Calculated properties

With rev-vdW-DF2, we obtain for SiI3 on Si-terminated Mo3Si(110) a shortest bond from adsorbate Si to surface Mo of 2.47 Å, a shortest bond from adsorbate I to surface Mo of 2.96 Å and a longest I-Si bond length within the adsorbate of 2.68 Å. With rev-vdW-DF2, we obtain for O-precovered Mo(110) (10.7 O per nm²) with adsorbed SiH3SiH2 (supercell area of 1.12 nm²) (remark: the layer rearranges into a higher form than its reference, and a lower one may exist; an adsorbed state may be short-lived; the layer has a lower arrangement that the search missed) a shortest bond from adsorbate Si to surface Mo of 2.53 Å, a shortest bond from adsorbate H to surface Mo of 1.90 Å, a longest Si-H bond length within the adsorbate of 1.61 Å and a Si-Si bond length within the adsorbate of 2.61 Å.